Q: What does r²SCAN on HSE06 geometries give for a C dopant on a N site in aluminum nitride AlN (charge 0, spin 1/2, about Cs symmetry, nucleus: Al with 3 N at 1.89 Å and 1 C at 1.93 Å, 1.93 Å from the atom with the most spin)?
A: The quadrupole coupling eQVzz/h of ²⁷Al is -5.12 MHz and the net spin on the atom (in its Voronoi cell) is 0.001 electrons.

Q: What does DD-PBE0 on HSE06 geometries give for an Y dopant on an Al site in α-Al<sub>2</sub>O<sub>3</sub> (charge +1, spin 1/2, about C1 symmetry, nucleus: Al with 5 O at 1.79 to 2.00 Å, 2.34 Å from the atom with the most spin) (remark: the sign means little, as η is near 1)?
A: The quadrupole coupling eQVzz/h of ²⁷Al is -6.92 MHz.